First-principles data

Formula	System	Method	Remark	Result
amorphous multicomponent oxide with In, Ga and Zn cations in a mole ratio of 4:1:1	In atom (with a share of the trapped electrons; neighbours O at 2.16, 2.18, 2.30 and 2.50 Å; nearest metal Ga at 2.78 Å; 3.07 Å from the defect) at an O vacancy holding one H (charge -1; as H on metal; the missing O was bonded to 3 In; nearest metals In at 2.0 Å, In at 2.1 Å, In at 2.3 Å, In at 3.1 Å and In at 3.3 Å)	HSE06 ΔSCF on r2SCAN geometries	not checked against measurements; a learned potential made the glass; metals trap two of the electrons, and in HSE06 such forms are almost never as stable as charge +1; includes a lasting rearrangement of the glass; without the cell's charged background, about 0.2 eV higher per unit of positive charge	In 3d core-level binding energy shift relative to the In average in the defect-free film -0.05 eV
In-Zn-O in the amorphous phase (In:Zn at. ratio 2:1)	In atom (with a share of the trapped electrons; neighbours O at 2.16, 2.16, 2.29 and 2.34 Å; nearest metal In at 3.08 Å; 2.77 Å from the defect) at interstitial H (charge -1; as a hydroxyl; nearest metals Zn at 2.3 Å, In at 2.5 Å, In at 2.7 Å, In at 2.8 Å and In at 2.9 Å)	HSE06 ΔSCF on r2SCAN geometries	not checked against measurements; a learned potential made the glass; it may ionize in a larger cell; metals trap two of the electrons, and in HSE06 such forms are almost never as stable as charge +1; without the cell's charged background, about 0.2 eV higher per unit of positive charge	In 3d core-level binding energy shift relative to the In average in the defect-free film -0.22 eV
In-Ga-O in the amorphous phase (In:Ga at. ratio 3:1)	metal with a share of the trapped electrons at an O vacancy (charge 0)	HSE06 ΔSCF on r2SCAN geometries	not checked against measurements; a learned potential made the glass; most sites may ionize in a larger cell; some sites aren't minima in HSE06; some sites include a lasting rearrangement of the glass	In 3d ⟨ΔEb⟩ over the 14 sites with bonds to 5 O (zero at the mean In binding energy of the film without defects) -0.40 eV
In-Ga-O in the amorphous phase (In:Ga at. ratio 1:5)	In atom (neighbours O at 2.15, 2.16, 2.16 and 2.23 Å; H at 1.68 Å; nearest metal Ga at 2.87 Å; 1.68 Å from the defect) at an O vacancy holding one H (charge -1; as H on metal; the missing O was bonded to 1 In and 2 Ga; nearest metals Ga at 1.4 Å, Ga at 1.6 Å, In at 2.4 Å, Ga at 2.9 Å and Ga at 3.4 Å)	r2SCAN ΔSCF	not checked against measurements; a learned potential made the glass; metals trap two of the electrons, and in HSE06 such forms are almost never as stable as charge +1; without the cell's charged background, about 0.2 eV higher per unit of positive charge	In 3d core-level binding energy shift relative to the In average in the defect-free film -0.38 eV
amorphous multicomponent oxide with In, Ga and Zn cations in a mole ratio of 1:4:1	metal atom (of those within 4 Å) whose 1s level changes most at an O vacancy (charge +2)	LAK ΔSCF on r2SCAN geometries	not checked against measurements; a learned potential made the glass; without the cell's charged background, about 0.2 eV higher per unit of positive charge; some sites include a lasting rearrangement of the glass	In 3d core-level shift (CLS) averaged over 5 In sites and referenced to the mean In binding energy in the defect-free film 0.28 eV; lowest In 3d binding energy shift among 5 In sites with respect to the In average in the defect-free film -0.12 eV; highest indium 3d binding-energy shift among the 5 sites occupied by indium, with that element's mean in the defect-free film taken as zero 0.72 eV
amorphous In-Ga-Zn oxide (In:Ga:Zn = 1:3:2)	In atom (with a share of the trapped electrons; neighbours O at 2.05, 2.19 and 2.27 Å; nearest metal In at 2.91 Å; 1.8 Å from the defect) at an O vacancy with one H 2.5 Å away (charge -1; as H on metal; the missing O was bonded to 2 In, 1 Ga and 1 Zn; the metals nearest to the vacant site are In at 1.8 Å, In at 1.9 Å, Ga at 2.3 Å, Zn at 2.5 Å and Zn at 3.7 Å)	LAK ΔSCF on r2SCAN geometries	not checked against measurements; a learned potential made the glass; metals trap two of the electrons, and in HSE06 such forms are almost never as stable as charge +1; without the cell's charged background, about 0.2 eV higher per unit of positive charge	In 3d core-level binding energy shift relative to the In average in the defect-free film -0.44 eV
amorphous In-Ga-Zn oxide (In:Ga:Zn = 3:1:1)	In atom (with a share of the trapped electrons; neighbours O at 2.13, 2.13, 2.28 and 2.31 Å; nearest metal In at 2.91 Å; 1.91 Å from the defect) at an O vacancy with one H 3.4 Å away (charge -1; as H on metal; the missing O was bonded to 2 In, 1 Ga and 1 Zn; the metals nearest to the vacant site are In at 1.9 Å, In at 1.9 Å, In at 2.5 Å, Zn at 2.5 Å and Ga at 3.3 Å)	HSE06 ΔSCF on r2SCAN geometries	not checked against measurements; a learned potential made the glass; metals trap two of the electrons, and in HSE06 such forms are almost never as stable as charge +1; without the cell's charged background, about 0.2 eV higher per unit of positive charge	In 3d core-level binding energy shift relative to the In average in the defect-free film -0.26 eV
amorphous HfO2 on amorphous In3GaZn2O8	In atom (bonded to 5 O at 2.05 to 2.25 Å; 2.4 Å from the defect's centre; 4.4 Å into the amorphous In3GaZn2O8 from the interface) at interstitial H (charge +1; 6.2 Å into the amorphous In3GaZn2O8 from the interface) in a stack	r2SCAN ΔSCF on HSE06 geometries	atoms' shifts narrowly missed their lab check; one small model of the interface	XPS binding-energy shift of In 3d from the same atom's defect-free value 0.35 eV
amorphous In-Ga-Zn oxide (In:Ga:Zn = 1:3:6)	random atom, defect-free	LAK ΔSCF on r2SCAN geometries	not checked against measurements; a learned potential made the glass	mean In 3d core-level binding-energy shift over 16 sites (relative to the In mean in the defect-free film) 0.09 eV; minimum ΔEB(In 3d) over 16 sites, referenced to the mean for In in the defect-free film -0.31 eV; highest of 16 site-resolved indium 3d binding-energy shifts, with the indium mean in the defect-free film taken as zero 0.43 eV; In 3d binding energy shift scatter (1σ, 16 sites) 0.24 eV; In 3d ⟨ΔEb⟩ over the 8 sites with bonds to 5 O (zero at the mean In binding energy of the film without defects) 0.06 eV; In 3d ⟨ΔEb⟩ over the 7 sites with bonds to 6 O (zero at the mean In binding energy of the film without defects) 0.08 eV
amorphous In-Ga-Zn oxide (In:Ga:Zn = 3:2:1)	In atom (with a share of the trapped electrons; neighbours O at 2.17, 2.19, 2.19 and 2.36 Å; nearest metal In at 2.88 Å; 2.01 Å from the defect) at an O vacancy holding one H (charge -1; as H on metal; the missing O was bonded to 3 In; nearest metals In at 1.9 Å, In at 2.0 Å, In at 2.4 Å, In at 3.0 Å and Ga at 3.5 Å)	r2SCAN ΔSCF	not checked against measurements; a learned potential made the glass; metals trap two of the electrons, and in HSE06 such forms are almost never as stable as charge +1; without the cell's charged background, about 0.2 eV higher per unit of positive charge	In 3d core-level binding energy shift relative to the In average in the defect-free film -0.20 eV
amorphous In-Ga oxide (In:Ga = 1:2)	In atom (neighbours O at 2.03, 2.14, 2.16, 2.16, 2.20 and 2.34 Å; nearest metal Ga at 2.99 Å; 3.33 Å from the defect) at interstitial H (charge +1; as a hydroxyl; nearest metals Ga at 2.6 Å, Ga at 2.6 Å, Ga at 2.7 Å, Ga at 3.1 Å and In at 3.3 Å)	r2SCAN ΔSCF	not checked against measurements; a learned potential made the glass; includes a lasting rearrangement of the glass; without the cell's charged background, about 0.2 eV higher per unit of positive charge	In 3d core-level binding energy shift relative to the In average in the defect-free film -0.22 eV
amorphous InGaZnO4	metal atom (of those within 4 Å) whose 1s level changes most at an O vacancy (charge +2)	HSE06 ΔSCF on r2SCAN geometries	not checked against measurements; a learned potential made the glass; without the cell's charged background, about 0.2 eV higher per unit of positive charge; some sites include a lasting rearrangement of the glass	In 3d core-level shift (CLS) averaged over 24 In sites and referenced to the mean In binding energy in the defect-free film 0.46 eV; lowest In 3d binding energy shift among 24 In sites with respect to the In average in the defect-free film -0.15 eV; highest indium 3d binding-energy shift among the 24 sites occupied by indium, with that element's mean in the defect-free film taken as zero 0.90 eV
In-Zn-O in the amorphous phase (In:Zn at. ratio 1:1)	In atom (with a share of the trapped electrons; neighbours O at 2.07, 2.12 and 2.35 Å; nearest metal Zn at 2.63 Å; 3.38 Å from the defect) at interstitial H (charge -1; as a hydroxyl; nearest metals Zn at 2.4 Å, Zn at 2.5 Å, Zn at 2.6 Å, Zn at 2.8 Å and In at 3.3 Å)	HSE06 ΔSCF on r2SCAN geometries	not checked against measurements; a learned potential made the glass; it may ionize in a larger cell; metals trap two of the electrons, and in HSE06 such forms are almost never as stable as charge +1; without the cell's charged background, about 0.2 eV higher per unit of positive charge	In 3d core-level binding energy shift relative to the In average in the defect-free film -1.12 eV
amorphous multicomponent oxide with In, Ga and Zn cations in a mole ratio of 1:2:1	In atom (with a share of the trapped electrons; neighbours O at 2.12, 2.15, 2.18 and 2.44 Å; nearest metal In at 2.84 Å; 4.49 Å from the defect) at interstitial H (charge -1; as a hydroxyl; nearest metals Ga at 2.3 Å, Ga at 2.3 Å, Zn at 2.8 Å, Zn at 3.0 Å and In at 3.0 Å)	HSE06 ΔSCF on r2SCAN geometries	not checked against measurements; a learned potential made the glass; metals trap two of the electrons, and in HSE06 such forms are almost never as stable as charge +1; includes a lasting rearrangement of the glass; without the cell's charged background, about 0.2 eV higher per unit of positive charge	In 3d core-level binding energy shift relative to the In average in the defect-free film -0.34 eV
ZB indium(III) phosphide	vacancy-Si pair (VP–SiIn), charge 0, atom: In with 3 P at 2.61 to 2.68 Å and 1 In at 3.04 Å, 2.0 Å from the defect	HSE06 ΔSCF on r2SCAN geometries	such values missed their lab check, which had only other elements; one k-point can split like atoms by about 0.3 eV	In 3d XPS chemical shift relative to the defect-free host -0.15 eV
amorphous multicomponent oxide with In, Ga and Zn cations in a mole ratio of 2:1:3	In atom (neighbours O at 2.06, 2.07, 2.24, 2.25 and 2.42 Å; H at 1.95 Å; nearest metal In at 3.12 Å; 1.95 Å from the defect) at an O vacancy holding two H (charge +2; as one H on metal and a hydroxyl; the missing O was bonded to 2 In and 2 Zn; nearest metals In at 2.1 Å, In at 2.2 Å, Zn at 2.6 Å, Zn at 3.1 Å and Zn at 3.2 Å)	r2SCAN ΔSCF	not checked against measurements; a learned potential made the glass; without the cell's charged background, about 0.2 eV higher per unit of positive charge	In 3d core-level binding energy shift relative to the In average in the defect-free film 0.13 eV
amorphous Al2O3 on an amorphous InGaZnO4 substrate	In atom (bonded to 5 O at 2.07 to 2.37 Å and 1 N at 2.29 Å; bonded to the added N; 0.5 Å into the amorphous Al2O3 from the interface) at an O vacancy with added N (charge +5; 1.8 Å into the amorphous Al2O3 from the interface) in a stack	r2SCAN ΔSCF on HSE06 geometries	atoms' shifts narrowly missed their lab check; one small model of the interface; includes a wider rearrangement of the stack; an unsure alignment; atoms move off their sites; the band offset between the layers probably has the wrong sign	In 3d binding energy shift relative to the average inside the defect-free amorphous InGaZnO4 1.34 eV
In-Zn-O in the amorphous phase (In:Zn at. ratio 1:2)	In atom (with a share of the trapped electrons; neighbours O at 2.15, 2.16, 2.21, 2.34 and 2.35 Å; nearest metal In at 2.86 Å; 2.86 Å from the defect) at interstitial H (charge -1; as a hydroxyl; nearest metals Zn at 2.2 Å, Zn at 2.2 Å, Zn at 2.6 Å, In at 2.7 Å and In at 2.9 Å)	r2SCAN ΔSCF	not checked against measurements; a learned potential made the glass; it may ionize in a larger cell; metals trap two of the electrons, and in HSE06 such forms are almost never as stable as charge +1; without the cell's charged background, about 0.2 eV higher per unit of positive charge	In 3d core-level binding energy shift relative to the In average in the defect-free film -0.40 eV
In2O3 (amorphous)	In atom (with a share of the trapped electrons; neighbours O at 2.15, 2.15, 2.18, 2.21 and 2.45 Å; nearest metal In at 2.86 Å; 2.67 Å from the defect) at interstitial H (charge -1; as a hydroxyl; nearest metals In at 2.4 Å, In at 2.5 Å, In at 2.7 Å, In at 2.9 Å and In at 2.9 Å)	LAK ΔSCF on r2SCAN geometries	not checked against measurements; a learned potential made the glass; it may ionize in a larger cell; metals trap two of the electrons, and in HSE06 such forms are almost never as stable as charge +1; includes a lasting rearrangement of the glass; without the cell's charged background, about 0.2 eV higher per unit of positive charge	In 3d core-level binding energy shift relative to the In average in the defect-free film -0.81 eV
model 2 of an amorphous SiO2 film on amorphous InGaZnO4	In atom (bonded to 4 O at 2.03 to 2.22 Å; 2.9 Å from the defect's centre; 5.7 Å into the amorphous InGaZnO4 from the other interface) at an O vacancy with added Cl (charge +1; 6.4 Å into the amorphous InGaZnO4 from the interface) in a stack	PBEsol ΔSCF on HSE06 geometries	atoms' shifts narrowly missed their lab check; one small model of the interface; includes a wider rearrangement of the stack	In 3d binding energy shift relative to the average inside the defect-free amorphous InGaZnO4 0.24 eV; initial-state contribution to the In 3d core-level shift relative to the mean line position inside defect-free amorphous InGaZnO4 0.28 eV; In 3d binding energy shift arising from final-state effects, relative to the average line inside the amorphous InGaZnO4 in the absence of the defect -0.04 eV
amorphous multicomponent oxide with In, Ga and Zn cations in a mole ratio of 4:2:3	In atom (with a share of the trapped electrons; neighbours O at 2.21, 2.25, 2.25 and 2.35 Å; nearest metal In at 2.86 Å; 1.75 Å from the defect) at an O vacancy (charge 0; the missing O was bonded to 2 In and 1 Zn; nearest metals In at 1.8 Å, Zn at 2.0 Å, In at 2.1 Å, In at 3.5 Å and Ga at 3.5 Å)	HSE06 ΔSCF on r2SCAN geometries	not checked against measurements; a learned potential made the glass	In 3d core-level binding energy shift relative to the In average in the defect-free film -0.26 eV
In-Zn-O in the amorphous phase (In:Zn at. ratio 1:3)	In atom (neighbours O at 2.07, 2.10, 2.17 and 2.21 Å; H at 1.82 Å; nearest metal Zn at 3.13 Å; 1.82 Å from the defect) at an O vacancy holding two H (charge 0; as two H on metals; the missing O was bonded to 1 In and 3 Zn; nearest metals In at 2.0 Å, Zn at 2.1 Å, Zn at 2.1 Å, Zn at 2.3 Å and In at 3.3 Å)	LAK ΔSCF on r2SCAN geometries	not checked against measurements; a learned potential made the glass	In 3d core-level binding energy shift relative to the In average in the defect-free film -0.10 eV